DFT results

[DFT-PBE] Al₇InP₄As₂Sb₂ (space group Cm, monoclinic): me* = 0.22 m₀
[PBE+D3(BJ)] Mo₂S₃Se (space group C2/m, monoclinic), two-dimensional (2D) nanosheet, layer number N = 1: me* = 0.54 m₀
[GLLB-SC] CdZn₅TeS₂Se₃ (space group Cm, monoclinic): me* = 0.15 m₀
[PBE+D3] AlInGa₄As₆ (space group C222, orthorhombic): me* = 0.02 m₀
[LAK] Al₄AsP₃ (space group P4̄3m, cubic): me* = 0.32 m₀
[DFT-PBEsol] Ag₂Mg₄Ga₂Se₃S₅ (space group P1, triclinic): me* = 0.18 m₀
[DFT (r2SCAN)] Pb₄S₂SeTe (space group C2/m, monoclinic) (remark: doubtful): me* = 0.16 m₀
[PBE+D3(BJ)] 3R-molybdenum disulfide, two-dimensional (2D) nanosheet, 2-layer-thick film (remark: doubtful): me* = 0.76 m₀
[DFT-PBE] Pb₃CdTe₄ (space group C2/m, monoclinic) (remark: doubtful: the gap is so narrow that the bands may be inverted): me* = 0.15 m₀
[DFT-PBEsol] Sc₃AlInN₅ (space group P2/m, monoclinic) (remark: doubtful): me* = 0.49 m₀
[DFT (r2SCAN)] Mg₂CdZnO₄ (space group Pmm2, orthorhombic): me* = 0.28 m₀
[DFT (LDA)] Ge2COS (space group Cc): me* = 0.35 m₀
[DFT (r2SCAN)] Si₂CO₆ (space group C222, orthorhombic): me* = 0.54 m₀
[DFT-PBEsol] Zn₄SiGe₃N₈ (space group P1, triclinic): me* = 0.22 m₀
[DFT-PBE] Si₅C₇ (space group P1, triclinic): me* = 0.54 m₀
[DFT (LDA)] Sb₂Se₃ (antimony selenide) (space group Pnma, orthorhombic), two-dimensional (2D) nanosheet, 2-layer-thick film (remark: doubtful): me* = 0.19 m₀
[PBE+D3(BJ)] WMoSe3Te (space group Pmn21), sheet, 2 layers (remark: doubtful): me* = 0.56 m₀
[DFT (r2SCAN)] Cd₄Mg₂Zn₂Se₃Te₅ (space group Pm, monoclinic): me* = 0.13 m₀
[DFT (r2SCAN)] Sc3Y2AlN6 (space group C2) (remark: doubtful): me* = 0.34 m₀
[DFT-PBEsol] ScInN₂ (space group P3m1, trigonal): me* = 0.20 m₀
[DFT-PBE] ZnCd₃Sn₂O₈ (space group Pm, monoclinic): me* = 0.15 m₀
[r2SCAN+rVV10] W₄S₃O₅ (space group Cm, monoclinic), two-dimensional (2D) nanosheet, 2-layer-thick film: me* = 0.37 m₀
[revPBE] Li₂TaNbO₆ (space group R3, rhombohedral) (remark: doubtful): me* = 1.32 m₀
[DFT (LDA)] ZnCd₃Se₄ (space group I4̄2m, tetragonal): me* = 0.12 m₀
[PBE+D3(BJ)] ZrNBr (space group R-3m), sheet, 1 layer: me* = 0.58 m₀
[r2SCAN+D3(BJ)] Hg₃AsSe₃SI (space group P6₃mc, hexagonal), two-dimensional (2D) nanosheet, layer number N = 1: me* = 0.43 m₀
[DFT-PBE] HfSn₂SiO₈ (space group P1̄, triclinic): me* = 0.30 m₀
[DFT-PBE] SrCaZn₄P₄ (space group C2/m, monoclinic) (remark: doubtful): me* = 0.32 m₀
[DFT (r2SCAN)] Ga₂Al₃P₂As₃ (space group Imm2, orthorhombic) (remark: doubtful): me* = 0.38 m₀
[PBE+D3(BJ)] Sn₂S₃Se (space group Pm, monoclinic), two-dimensional (2D) nanosheet, 3-layer-thick film: me* = 0.37 m₀
[DFT-PBEsol] AlNbO4 (space group Cmmm): me* = 0.84 m₀
[DFT-PBE] BaTeS₂ (space group P4̄2₁m, tetragonal): me* = 0.68 m₀